Simulation summary

Within v2-sregTM, ZrSrPI(11-20) (space group R3m, #160) (6.1-Å-thick slab) is found to have a DOS within ~0.2 eV of EF of 0.679 states/eV per atom. Within r2SCAN meta-GGA, a 2D sheet of Mo2NbS2Se4 (space group Cm, #8) (thickness 1 layer) is found to have a DOS within ~0.2 eV of EF of 0.448 states/eV per atom. Within DFT-LDA, Ca2Cu2Ga (space group Immm) is found to have a DOS within ~0.2 eV of EF of 0.496 states/eV per atom. The (100) surface of MgLaAgSi2 (space group I-4m2) (6.4 Å film) was studied in HSE06 hybrid DFT (remark: doubtful), where its DOS within ~0.2 eV of EF equals 0.438 states/eV per atom. AlPd2Pt(1 0 1) (space group I4/mcm, #140) (4.4-Å-thick slab) was studied in HSE06 hybrid DFT, where its DOS within ~0.2 eV of EF equals 0.344 states/eV per atom. CuPd2Fe(1 0 0) (space group I4/mmm, #139) (9.7-Å-thick slab) was studied in DFT-LDA, where its DOS within ~0.2 eV of EF equals 0.819 states/eV per atom, its degree of spin polarisation around EF equals -64.86 % and its largest atomic spin magnetic moment equals 3.167 μ_B. Within HSE06 hybrid DFT, AuMg2Ba(11-20) (space group R3m, #160) (4.8-Å-thick slab) is found to have a DOS within ~0.2 eV of EF of 0.552 states/eV per atom. TiV2C2 (space group R-3m) was studied in v2-sregTM, where its DOS within ~0.2 eV of EF equals 0.348 states/eV per atom. Within SG4, the (10-11) surface of Ni2AuSn4 (space group R-3m) (7.2 Å film) is found to have a DOS within ~0.2 eV of EF of 0.434 states/eV per atom. Within r2SCAN+SOC, the (100) surface of In2Te (space group Cmcm) (4.3 Å film) (remark: doubtful) is found to have a DOS within ~0.2 eV of EF of 0.310 states/eV per atom. Au4LaBa(1 0 0) (space group I-4m2, #119) (6.3-Å-thick slab) was studied in r2SCAN+SOC (remark: doubtful), where its DOS within ~0.2 eV of EF equals 0.506 states/eV per atom. Within r2SCAN meta-GGA, CuPdSc2(1 1 0) (space group P4/mmm, #123) (6.9-Å-thick slab) is found to have a DOS within ~0.2 eV of EF of 0.863 states/eV per atom. Within r2SCAN meta-GGA, ScZr5Zn4 (space group P4/mmm) is found to have a DOS within ~0.2 eV of EF of 0.654 states/eV per atom. LaFeSi2 (space group R-3m) was studied in DFT (PBEsol), where its DOS within ~0.2 eV of EF equals 0.792 states/eV per atom and its average vF equals 3.311 10⁵ m/s. The (10-10) surface of La3AuGa3Ge2 (space group P-62m) (18.9 Å film) was studied in r2SCAN+D3(BJ)-ATM+SOC, where its DOS within ~0.2 eV of EF equals 0.433 states/eV per atom. NiHf2Si2(1 0 0) (space group P4/mbm, #127) (9.2-Å-thick slab) was studied in r2SCAN meta-GGA, where its DOS within ~0.2 eV of EF equals 0.445 states/eV per atom. Within DFT (PBEsol), AgGaS2 (space group Pmn21) is found to have a DOS within ~0.2 eV of EF of 0.042 states/eV per atom. Ni2PtCo(1 1 0) (space group P4mm, #99) (7.4-Å-thick slab) was studied in HSE06 hybrid DFT, where its DOS within ~0.2 eV of EF equals 0.255 states/eV per atom, its degree of spin polarisation around EF equals -9.13 % and its largest atomic spin magnetic moment equals 2.241 μ_B. A (110) film of CaPtZn3 (about 10 Å thick ({112} on the underlying tetragonal axes), with Li for the outermost Ca) was studied in r2SCAN meta-GGA, where its DOS within ~0.2 eV of EF equals 0.343 states/eV per atom. Within DFT (PBEsol), PdGeBi(1 0 0) (space group C2/m, #12) (4.4-Å-thick slab) is found to have a DOS within ~0.2 eV of EF of 0.465 states/eV per atom. barium disilicide(10-11) (space group P6/mmm, #191) (8.7-Å-thick slab) was studied in DFT-LDA, where its DOS within ~0.2 eV of EF equals 0.432 states/eV per atom. The (100) surface of Zr2Rh2Au (space group P4/mbm) (7.3 Å film) was studied in optB86b-vdW (remark: doubtful: the cells may differ in a second way, such as a distortion that only some of them made, so their differences needn't come from the stated change), where its DOS within ~0.2 eV of EF equals 0.744 states/eV per atom. Within r2SCAN+SOC, Pd3Ca2Sb2(1 0 0) (space group C2/m, #12) (9.9-Å-thick slab) is found to have a DOS within ~0.2 eV of EF of 0.479 states/eV per atom. Within r2SCAN+SOC, In4Rh2IrBa (space group R-3m, #166) is found to have a DOS within ~0.2 eV of EF of 0.516 states/eV per atom. CuUPO(1 0 0) (space group P4/nmm, #129) (7.4-Å-thick slab) was studied in rVV10, where its DOS within ~0.2 eV of EF equals 0.721 states/eV per atom, its degree of spin polarisation around EF equals 90.69 % and its largest atomic spin magnetic moment equals 1.726 μ_B. A 2D sheet of nickel selenide (space group P-3m1, #164) (thickness 1 layer) was studied in r2SCAN meta-GGA, where its DOS within ~0.2 eV of EF equals 0.743 states/eV per atom. A film with its surfaces parallel to the (100) planes of Ga2Ni2Ca (about 8 Å thick, with lithium in place of the outermost calcium) was studied in r2SCAN meta-GGA, where its DOS within ~0.2 eV of EF equals 0.527 states/eV per atom. Au5La4Ca (space group P4/mmm, #123) was studied in r2SCAN meta-GGA, where its DOS within ~0.2 eV of EF equals 0.748 states/eV per atom. Au2PtMg3(1 0 1) (space group P4/mmm, #123) (12.1-Å-thick slab) was studied in r2SCAN meta-GGA (remark: doubtful), where its DOS within ~0.2 eV of EF equals 0.308 states/eV per atom. GaFe6(0001) (space group R-3m, #166) (11.4-Å-thick slab) was studied in DFT (PBEsol), where its DOS within ~0.2 eV of EF equals 1.018 states/eV per atom, its degree of spin polarisation around EF equals -20.58 % and its largest atomic spin magnetic moment equals 2.927 μ_B. Within r2SCAN+rVV10, GaCo4Mn3(1 0 0) (space group I4/mmm, #139) (7.9-Å-thick slab) is found to have a DOS within ~0.2 eV of EF of 0.717 states/eV per atom, a degree of spin polarisation around EF of -2.03 % and a largest atomic spin magnetic moment of 3.605 μ_B. Within r2SCAN-L, AlCoLa(0 1 0) (space group C2/m, #12) (8.9-Å-thick slab) is found to have a DOS within ~0.2 eV of EF of 0.832 states/eV per atom.